Computed values

formula & symmetry & case & method & remark & result \\
\hline
Pt₇Au₃Se₂₀ & C2/m, monoclinic & nonmagnetic calculation & r²SCAN+rVV10 & - & enthalpy of formation -0.28 eV atom⁻¹ \\
LaTh2NbO8 & I-42m & face: (0 0 1) & r2SCAN & - & surface energy of the most stable (001) termination 0.80 J m-2 \\
EuGe2-type SrGe₂ & - & isolated P impurity & r2SCAN & - & solution enthalpy ΔH_sol of phosphorus 0.08 eV; heat of solution of phosphorus at its solubility limit 1.24 eV; ΔV per P atom -1.6 Å3; heat of solution at saturation minus that from the element 1.15 eV \\
K3ScTe3 & C2/m & - & r²SCAN+rVV10 & - & enthalpy of formation -1.33 eV atom⁻¹ \\
InNb3O8 & P-1 & - & r²SCAN+rVV10 & - & mass density 4.68 g cm⁻³; ΔE vs. competing phases 56 meV/atom; crystal binding energy relative to isolated atoms 6.46 eV atom⁻¹ \\
CsLa₂AgTe₄ & P2₁/c, monoclinic & - & HSE06 & - & computed bandgap energy 1.98 eV \\
Cu₂CdGe₃S₈ & P4̄, tetragonal & (201) face & r2SCAN & perhaps lowered by a distortion & surface formation energy 0.50 J m-2 \\
Zn2Sc3In5Sn2O18 & P-1 & (1-20) surface & r2SCAN & may be polar & surface formation energy 1.21 J m-2 \\
NdZnAsO & R3̄m, rhombohedral & gap: HSE06, wavelength: 589, thickness: 500 & r²SCAN with independent particles and HSE06's gap & - & spread in the absorption edge across light polarizations 0.25 eV; α at λ = 589 nm 0.10 per μm; theoretical maximum solar cell efficiency for a film 500 nm thick 9.6 %; IPA optical dielectric constant 8.31 \\
Sr₃GaSb₃ & P2₁/c, monoclinic & (230) face & r²SCAN+rVV10 & may be polar & surface formation energy 0.63 J m-2 \\
TiW7Se8S8 & P3m1 & (0001) surface & r²SCAN+D4 & - & surface formation energy 0.18 J m-2 \\
Co₃Ni₂Ga₄Ge₂ & Immm, orthorhombic & - & r2SCAN & - & site magnetic moment (max.) 1.23 Bohr magnetons; magnetisation μ0M 0.00 T; magnitude of the spin polarization at the Fermi level 0.00 %; energetic preference for ferromagnetism over the lowest-lying alternative ordering -8 meV per magnetic atom \\
Rb₃Ga₅As₁₄ & P23, cubic & - & HSE06 & - & computed minimum direct band gap 0.77 eV \\
NaAcTeSe & R3m, rhombohedral & (101̄4) face & r²SCAN+rVV10 & - & surface formation energy 0.45 J m-2 \\
Sr₆Bi₂Se₃ & C2/m, monoclinic & - & r2SCAN & - & mass density 4.63 g cm⁻³; ΔE vs. competing phases 123 meV/atom; crystal binding energy relative to isolated atoms 3.76 eV atom⁻¹ \\
Na₃Sc₂V₃O₁₂ garnet & - & - & DD-r²SCANH & - & Eg^dir − Eg (DD-r2SCANH) 0.00 eV \\